Calculated properties

- amorphous HfO₂ with 6.7×10¹⁴ OH/cm², reaction HfCl4 → HfCl3* + Cl* at a full inhibitor layer of butanoic acid (bound by nPrCOOH + OH* → C4H7O2* + H2O; 5.0 per nm²), cell footprint 1.19 nm²: optB88-vdW//r²SCAN+rVV10 (remark: not checked against measurements; in the adsorbed product the ligand only bridges to the surface; one patch of a glass that a learned potential made; other bonds change too; the inhibitors move aside, over an unknown barrier) reaction energy with the products still adsorbed, referenced to the separated reactants -0.52 eV
- pristine (100) surface of TiN, Mo(CO)6 adsorbed on a full inhibitor layer of hexanethiol (bound by HexSH → C6H13S* + ½ H2; 5.6 per nm²), cell footprint 1.78 nm²: rev-vdW-DF2//r²SCAN+rVV10 (remark: not checked against measurements; its electronic state is in doubt) energy change on adsorption of the intact molecule (negative if bound) -0.25 eV
- amorphous SiO₂ with 4.1×10¹⁴ OH/cm², dicarbonyl(methylcyclopentadienyl)(nitrosyl)molybdenum adsorbed on a full inhibitor layer of (dimethylamino)trimethylsilane (bound by SiMe3(NMe2) + H* → SiC3H9* + C2H7N; 2.8 per nm²), cell footprint 1.45 nm²: r²SCAN+rVV10 (remark: not checked against measurements; one patch of a glass that a learned potential made; the slab has a lower form) energy change on adsorption of the intact molecule (negative if bound) -0.57 eV
- bare Cu(111) surface, bis(ethylcyclopentadienyl)ruthenium adsorbed on a full inhibitor layer of butyl(dimethylamino)dimethylsilane (bound by SiMe2(nBu)(NMe2) → SiC8H20N* + ½ H2; 1.3 per nm²), less one molecule per cell,, in-plane cell area 1.48 nm², pressure of the gas 10 Pa: transition-state theory on optB88-vdW//r²SCAN+rVV10 (remark: not checked against measurements; with estimated vibrations) log10 of the equilibrium fractional coverage of the molecular (non-dissociated) precursor state at 250 °C, ignoring its reactions -3.3